Simulation summary

HISS+SOC gives L12 Pt3Sn (Pm-3m) a lowest optical phonon at the zone centre (negative if imaginary) of 99.95 cm⁻¹. DFT-r2SCAN gives NiCu3In2 (No. 164) (+1.2% biaxial strain parallel to (10-10)) a lowest optical phonon at the zone centre (negative if imaginary) of 75.36 cm⁻¹. DFT-PBEsol predicts that Mg3PtCu2 (No. 123) has a lowest optical phonon at the zone centre (negative if imaginary) of 90.94 cm⁻¹. DFT-PBEsol gives Sr4ZnAu (No. 123) a lowest optical phonon at the zone centre (negative if imaginary) of 28.51 cm⁻¹. optB86b-vdW gives rock-salt ScS (No. 225) (uniaxial [001] strain of -0.75%) a lowest optical phonon at the zone centre (negative if imaginary) of 317.6 cm⁻¹. optPBE-vdW predicts that RbAu3Te2 (No. 164) (remark: doubtful: it relaxed to a cell whose proportions differ from the given one's by over 8%) has a lowest optical phonon at the zone centre (negative if imaginary) of 15.23 cm⁻¹. DFT-PBEsol gives PtNi (R-3m) (+1% biaxial strain in the (11-20) plane) a lowest optical phonon at the zone centre (negative if imaginary) of 128.0 cm⁻¹. DFT-PBEsol gives TiV2C2 (No. 71) a lowest optical phonon at the zone centre (negative if imaginary) of 223.5 cm⁻¹.